First-principles data

An O atom (bonded to 1 In, 1 Ga and 2 Zn at 1.81 to 2.19 Å) in amorphous InGaZnO$_{4}$ quenched at 3 K/ps (pristine, quenched model 8) was studied in r2SCAN with semicore states (remark: such values missed their lab check; a learned potential made the glass; the sign means little, as η is near 1), where its quadrupole coupling C_Q of ¹⁷O equals 2.66 MHz.
substitutional defect I_S in an unsupported 1T-HfS$_{2}$ sheet one monolayer thick was studied in r2SCAN+rVV10+SOC (remark: a shallow level, mostly set by the cell's size; depends on the cell's size; such values missed their lab check), where its transition level above valence band (+1/0) equals 1.32 eV, its transition level below conduction band (+1/0) equals 0.24 eV and its transition level relative to the vacuum level (+1/0) equals -5.32 eV.
Within CCSD(T)//PBE0-D3(BJ), the gas-phase reaction GeCl4 + H2O → GeCl3(OH) + HCl (remark: not checked against measurements; the barrier from the reactants' complex may be much higher) is found to have an activation enthalpy at 298 K (one step, from separated reactants) of 100.8 kJ/mol.
Within DFT (r2SCAN), an In atom (bonded to 6 O; 2.62 Å from the defect) at interstitial H (charge -1; as a hydroxyl; nearest metals Zn at 2.2 Å, In at 2.4 Å, In at 2.6 Å, Ga at 2.7 Å and Zn at 3.2 Å) in In-Ga-Zn oxide (amorphous, 4:1:1 metal atomic ratio) (remark: such values missed their lab check, which had only other elements; a learned potential made the glass; the structure isn't a minimum in HSE06; metals trap two of the electrons, and in HSE06 such forms are almost never as stable as charge +1; includes a lasting rearrangement of the glass) is found to have a quadrupole coupling C_Q of ¹¹⁵In of -162 MHz and a field-gradient asymmetry η of 0.76.
the dissociation of adsorbed NH$_{3}$ into adsorbed NH$_{2}$ and H on the N/Ti-terminated TiN(100) surface was studied in r2SCAN+rVV10//rev-vdW-DF2 (remark: not checked against measurements), where its reaction energy (each species adsorbed separately) equals 0.55 eV.
Within optB88-vdW//r2SCAN+rVV10, the reaction O-H* + Hf(NMe2)4 → O-Hf(NMe2)3* + HNMe2 (with further changes of bonds; Hf(NMe2)4 = tetrakis(dimethylamido)hafnium) on amorphous WO$_{3}$ surface bearing 4.1 OH groups per square nanometer, a model of the native oxide on W metal (supercell area of 1.46 nm²) (remark: not checked against measurements; includes a surface proton's move; one patch of a glass that a learned potential made; other bonds change too) is found to have a reaction energy (from the separated reactants to the separated products) of -3.47 eV.
Within PBE0-D3(BJ) on r2SCAN+rVV10 geometries, one CH4 molecule in amorphous H$_{12}$Si$_{108}$ (a-Si:H, 10 at.% H) (lowest-energy solute site in one amorphous cell, centred 2.53 Å from the nearest atom of the solute-free host, minimum solute–host separation r(H–H) = 2.21 Å) (remark: not checked against measurements; a learned potential made the glass) is found to have a solution energy (from the free gas, negative if bound) of -0.37 eV.
the P–Cu pair (neutral atoms, isolated) (ΔE = E$_{pair}$ − ΣE_atom, lowest electronic state identified) was studied in scalar-relativistic Hartree-Fock (remark: not checked against measurements), where its interaction energy (0.2 Å apart) equals 8294.1 eV, its interaction energy (0.25 Å apart) equals 5200.1 eV, its interaction energy (0.3 Å apart) equals 3399.9 eV, its interaction energy (0.35 Å apart) equals 2294.4 eV, its interaction energy (0.4 Å apart) equals 1588.1 eV and its interaction energy (0.45 Å apart) equals 1136.3 eV.